First-principles data

Within HSE06 ΔSCF, a Si atom (bonded to 4 N at 1.77 to 1.91 Å; 3.5 Å from the defect's centre; 1.4 Å into the amorphous Si3N4 from the interface at the N face (000-1) of GaN) at interstitial H (charge +1; 0.2 Å into the amorphous Si3N4 from the interface at the N face (000-1) of GaN) in a stack of Si3N4 on the polar faces of GaN (remark: atoms' shifts narrowly missed their lab check; one small model of the interface; the frozen core made Si's shifts 12% too large in test molecules) is found to have a Si 2p BE shift vs. the same atom without the defect of 0.32 eV.

Within PBEsol ΔSCF on HSE06 geometries, a Si atom (bonded to 3 C at 1.94 to 1.96 Å and 1 Si at 2.59 Å; 1.6 Å from the defect's centre; 0.5 Å into the 4H-SiC from the interface at the Si face (0001) of 4H-SiC) at an O vacancy with added F (charge -1; 0.8 Å into the amorphous SiO2 from the interface at the Si face (0001) of 4H-SiC) in a stack of SiO2 on the polar faces of 4H-SiC (remark: atoms' shifts narrowly missed their lab check; one small model of the interface; the passivant doesn't stay bonded at the defect; the frozen core made Si's shifts 12% too large in test molecules) is found to have a Si 2p BE shift vs. the same atom without the defect of -0.88 eV, an initial-state contribution to the Si 2p core-level shift relative to the same atom without the defect of -0.49 eV and a final-state (screening) contribution to the Si 2p binding energy shift relative to the same atom in the defect-free structure of -0.39 eV.

Nb on Hf's site next to Si on Hf's site in monoclinic HfO2 in P21/c (charge +1, atom: Si with 4 O at 1.64 to 1.72 Å, part of the defect) was studied in HSE06 ΔSCF on r2SCAN geometries (remark: such values missed their lab check; the frozen core may make Si's shifts 10 to 20% too large), where its Si 2p core-level binding energy shift relative to substitutional Si on the Hf site in charge state 0 equals 0.12 eV.

A Si atom (bonded to 1 H at 1.49 Å, 1 O at 1.63 Å and 2 Si at 2.32 to 2.36 Å; bonded to the added H; 1.1 Å into the Si from the interface) at a regular Si-Si bond with added 2 H (charge 0; 1.0 Å into the Si from the interface) in a stack of Si4O5N2 film on the Si(001) substrate was studied in HSE06 ΔSCF (remark: atoms' shifts narrowly missed their lab check; one small model of the interface; a bond of the stack has broken; the frozen core made Si's shifts 12% too large in test molecules), where its Si 2p CLS vs. the average BE inside defect-free Si equals 1.02 eV.

A Si atom (bonded to 2 Si at 2.31 to 2.35 Å and 1 Ge at 2.40 Å; 2.4 Å from the defect's centre; 1.7 Å into the Si0.75Ge0.25 from the Si0.75Ge0.25/SiO2 interface at the channel's upper face) at a Si vacancy with added 3 H (charge -1; 3.2 Å into the Si0.75Ge0.25 from the Si0.75Ge0.25/SiO2 interface at the channel's upper face) in a stack of HfO2/SiO2 on Si0.75Ge0.25(001) strained to Si was studied in PBEsol ΔSCF on HSE06 geometries (remark: atoms' shifts narrowly missed their lab check; one small model of the interface; the alloy is an ordered stand-in; the frozen core made Si's shifts 12% too large in test molecules), where its Si 2p BE shift vs. the same atom without the defect equals -1.15 eV, its initial-state contribution to the Si 2p core-level shift relative to the same atom without the defect equals -1.12 eV and its final-state (screening) contribution to the Si 2p binding energy shift relative to the same atom in the defect-free structure equals -0.03 eV.

A Si atom (bonded to 3 O at 1.61 to 1.66 Å and 1 Si at 2.50 Å; 1.2 Å from the defect's centre; 2.5 Å into the amorphous SiO2 from the Si0.5Ge0.5/SiO2 interface at the channel's upper face) at an O vacancy (charge 0; 2.3 Å into the amorphous SiO2 from the Si0.5Ge0.5/SiO2 interface at the channel's upper face) in a stack of HfO2/SiO2 on Si0.5Ge0.5(001) strained to Si was studied in r2SCAN ΔSCF on HSE06 geometries (remark: atoms' shifts narrowly missed their lab check; one small model of the interface; the alloy is an ordered stand-in; the frozen core made Si's shifts 12% too large in test molecules), where its Si 2p BE shift vs. the same atom without the defect equals -0.80 eV.

Within r2SCAN ΔSCF, the complex formed by Si substituting for Ga and N substituting for P in cubic gallium monophosphide (charge -1, atom: Si with 1 N at 1.72 Å, 2 P at 2.41 Å and 1 Ga at 2.48 Å, part of the defect) (remark: such values missed their lab check; one k-point can split like atoms by about 0.3 eV; the frozen core may make Si's shifts 10 to 20% too large) is found to have a Si 2p core-level binding energy shift relative to substitutional Si on the Ga site in charge state +1 of -1.21 eV, an initial-state contribution to the Si 2p core-level shift relative to substitutional Si on the Ga site in charge state +1 of -1.22 eV and a final-state contribution to the Si 2p core-level shift relative to Si on the Ga site in charge state +1 of 0.01 eV.

A Si atom (bonded to 3 O at 1.63 to 1.66 Å and 1 Si at 2.56 Å; 1.4 Å from the defect's centre; 3.2 Å into the amorphous SiO2 from the interface) at an O vacancy (charge 0; 2.2 Å into the amorphous SiO2 from the interface) in a stack of SiO2/strained-Si0.75Ge0.25(001) (in-plane lattice constant of Si) was studied in r2SCAN ΔSCF on HSE06 geometries (remark: atoms' shifts narrowly missed their lab check; one small model of the interface; the alloy is an ordered stand-in; the frozen core made Si's shifts 12% too large in test molecules), where its Si 2p BE shift vs. the same atom without the defect equals -0.82 eV.

Within PBEsol ΔSCF on HSE06 geometries, a Si atom (bonded to 1 F at 1.61 Å and 3 Si at 2.34 to 2.40 Å; bonded to the added F; 0.7 Å into the Si from the interface) at a Si dangling bond (backed by three Si) with added F (charge 0; 0.1 Å into the amorphous HfO2 from the interface) in a stack of HfO2 on Si(001) (remark: atoms' shifts narrowly missed their lab check; one small model of the interface; the frozen core made Si's shifts 12% too large in test molecules) is found to have a Si 2p BE shift vs. the same atom without the defect of 1.00 eV, an initial-state contribution to the Si 2p core-level shift relative to the same atom without the defect of 0.89 eV and a final-state (screening) contribution to the Si 2p binding energy shift relative to the same atom in the defect-free structure of 0.11 eV.

Within r2SCAN ΔSCF on HSE06+D3(BJ) geometries, a Si atom (bonded to 3 O at 1.62 to 1.66 Å and 1 Si at 2.35 Å; 1.6 Å from the defect's centre; 3.1 Å into the amorphous SiO2 from the interface) at an O vacancy (charge 0; 1.8 Å into the amorphous SiO2 from the interface) in a stack of single-layer MoS2 with an amorphous SiO2 overlayer (remark: atoms' shifts narrowly missed their lab check; one small model of the interface; the frozen core made Si's shifts 12% too large in test molecules) is found to have a Si 2p BE shift vs. the same atom without the defect of -0.86 eV.

Within r2SCAN ΔSCF on HSE06 geometries, a Si atom (bonded to 4 N at 1.69 to 1.90 Å; 3.3 Å from the defect's centre; 1.4 Å into the amorphous Si3N4 from the interface) at an N vacancy (charge +1; 1.2 Å into the amorphous Si3N4 from the interface) in a stack of Si3N4 film on the Si(111) substrate (remark: atoms' shifts narrowly missed their lab check; one small model of the interface; atoms move off their sites; the frozen core made Si's shifts 12% too large in test molecules) is found to have a Si 2p BE shift vs. the same atom without the defect of 0.80 eV.

Within HSE06 ΔSCF on r2SCAN geometries, Si on As's site next to Sn on Ga's site in zinc-blende GaAs in F-43m (charge 0, atom: Si with 3 Ga at 2.38 Å and 1 Sn at 2.53 Å, part of the defect) (remark: such values missed their lab check; one k-point can split like atoms by about 0.3 eV; the frozen core may make Si's shifts 10 to 20% too large) is found to have a Si 2p core-level binding energy shift relative to substitutional Si on the Ga site in charge state +1 of -2.48 eV.

Within HSE06 ΔSCF on r2SCAN geometries, the complex formed by N substituting for O and F substituting for O in hafnon (hafnium(IV) silicate) (charge 0, atom: Si with 1 N at 1.62 Å, 2 O at 1.62 Å and 1 F at 1.72 Å, 1.6 Å from the defect) (remark: such values missed their lab check; the frozen core may make Si's shifts 10 to 20% too large) is found to have a ΔE_B(Si 2p) relative to the perfect crystal of -0.11 eV.

Within r2SCAN ΔSCF on HSE06 geometries, a Si atom (bonded to 3 O at 1.62 to 1.65 Å and 1 Ga at 2.49 Å; 2.9 Å from the defect's centre; 1.7 Å into the amorphous SiO2 from the interface at the Ga face (0001) of GaN) at an O vacancy with added H (charge -1; 0.9 Å into the amorphous SiO2 from the interface at the Ga face (0001) of GaN) in a stack of GaN/SiO2 heterostructure formed on the polar surfaces of GaN (remark: atoms' shifts narrowly missed their lab check; one small model of the interface; atoms move off their sites; the frozen core made Si's shifts 12% too large in test molecules) is found to have a core-level shift (CLS) of Si 2p from its mean binding energy inside the pristine (defect-free) amorphous SiO2 of -2.05 eV.

Within HSE06 ΔSCF, a Si atom (bonded to 1 O at 1.78 Å and 2 Si at 2.36 to 2.37 Å; 0.0 Å from the defect's centre; 0.3 Å into the Si from the interface) at a Si dangling bond (backed by two Si and one O) (charge -1; 0.3 Å into the Si from the interface) in a stack of HfSiO4 film on the Si(001) substrate (remark: atoms' shifts narrowly missed their lab check; one small model of the interface; the frozen core made Si's shifts 12% too large in test molecules) is found to have a Si 2p CLS vs. the average BE inside defect-free Si of -0.50 eV.

A Si atom (bonded to 3 O at 1.62 to 1.64 Å and 1 Si at 2.45 Å; 1.3 Å from the defect's centre; 6.1 Å into the amorphous SiO2 from the other interface) at an O vacancy (charge 0; 5.6 Å into the amorphous SiO2 from the interface) in a stack of SiO2 film on the Si(111) substrate was studied in PBEsol ΔSCF on HSE06 geometries (remark: atoms' shifts narrowly missed their lab check; one small model of the interface; the frozen core made Si's shifts 12% too large in test molecules; includes this model's interface dipole), where its Si 2p CLS vs. the average BE inside defect-free Si equals 2.78 eV, its initial-state contribution to the Si 2p core-level shift relative to the mean line position inside the defect-free Si equals 0.91 eV and its contribution of final-state effects to ΔE_B(Si 2p), measured from the mean E_B inside the Si without the defect equals 1.87 eV.

Within HSE06 ΔSCF, a Si atom (bonded to 3 N at 1.74 to 1.77 Å and 1 Se at 2.19 Å; bonded to the added Se; 6.0 Å into the amorphous Si3N4 from the other interface) at an N dangling bond (backed by two Si) with Se in place of the N (charge 0; 5.6 Å into the amorphous Si3N4 from the interface) in a stack of SiO2 film on Si3N4 (remark: atoms' shifts narrowly missed their lab check; one small model of the interface; the frozen core made Si's shifts 12% too large in test molecules) is found to have a Si 2p BE shift vs. the same atom without the defect of -0.32 eV.

Within r2SCAN ΔSCF, the complex formed by Sr substituting for La and Si substituting for Al in rhombohedral perovskite lanthanum aluminium oxide (charge 0, atom: Si with 6 O at 1.80 to 1.83 Å, part of the defect) (remark: such values missed their lab check; the frozen core may make Si's shifts 10 to 20% too large) is found to have a Si 2p core-level binding energy shift relative to substitutional Si on the Al site in charge state +1 of -0.11 eV, an initial-state contribution to the Si 2p core-level shift relative to substitutional Si on the Al site in charge state +1 of -0.12 eV and a final-state contribution to the Si 2p core-level shift relative to Si on the Al site in charge state +1 of 0.01 eV.